First-principles data

Formula; Space group; System; Theory; Remark; Result; experimental value
K2TaNbO6; Pm, #6; -; DFT (PBEsol); -; "computed largest Eg near the Fermi energy 1.952 eV; computed HOMO-LUMO energy gap ΔEHL 1.952 eV"; KTa0.5Nb0.5O3 (alloy): band gap = 3.6 eV
MgPb4SnS6; P2/m; -; DFT (PBEsol); doubtful: it includes the strain energy of another functional's geometry; formation energy from the elements -0.66 eV atom⁻¹; -
Sn2S3Te; P3m1, #156; -; r2SCAN+rVV10; -; DOS within ~0.4 eV of EF 0.228 states/eV per atom; -
nevskite (BiSe); -; neutral point defect H_i, supercell size: 36 atoms, chemical potential limit: Bi-rich; PET-MAD-S 1.6 (machine-learned potential); doubtful: it includes the strain energy of another functional's geometry; defect formation energy 1.19 eV; -
Rh3Co2Ni; R32, #155; -; SevenNet-0 (machine-learned potential); -; bulk modulus B0 171 GPa; -
Zn2SiO4 phase II; -; neutral point defect V_Si, calculated in a cell of 28 atoms; DFT (PBE); -; "net spin magnetization integrated over the cell 4 μ_B; largest on-site spin moment 0.840 μ_B"; -
MoReSn2S8; P3m1, #156; -; PBE+D3(BJ); -; "a 3.392 angstrom; cell length c 23.58 angstrom"; -
LaYPd5Zn5; P3m1, #156; point defect In_Zn (site 3 of 3), 1 of 15 replaced; DFT (PBEsol); -; "a 5.319 angstrom; cell length c 8.601 angstrom; mean dopant-site bond length (CN = 6) 2.750 angstrom; volumetric strain based on volume per atom 1.316 %"; -
Li2TaNbO6; Amm2, #38; -; MACE-MPA-0 (machine-learned potential); -; bulk modulus B0 64 GPa; -
In2AlPAs2; Cm; (010) surface, 8.3 Å film; LAK; -; ionization potential 5.51 eV; -
HfWO4; P4/mmm, #123; point defect Y_Hf, 1 of 4 replaced; r2SCAN meta-GGA; -; DOS within ~0.4 eV of EF 0.517 states/eV per atom; -
(1 0 0) CdBe4Se5 surface; I-4m2, #119; d_slab = 7.4 Å; HSE06 hybrid DFT; -; ionization potential 5.70 eV; -
BiSbSeTe2; R3m, #160; -; PBE+D3(BJ); -; atomic volume 30.5 Å³ per atom; -
In5P3Sb2; Cm, #8; neutral point defect P_In (site 5 of 5), 30-atom cell, μi = μi(pure element); DFT (PBEsol); -; defect formation energy 2.16 eV; -
(1 1 0) 3C-SiC surface; -; H-capped slab of thickness 10.8 Å; DFT (PBE); -; computed electronic band gap 1.82 eV; bulk SiC (β (cubic, diamond-type), F-43m): band gap = 2.2 eV
Li2Mg; Cmcm, #63; neutral point defect V_Mg, supercell size: 36 atoms, chemical potential limit: Li-rich; PET-OMat-S (machine-learned potential); -; defect formation energy 0.47 eV; -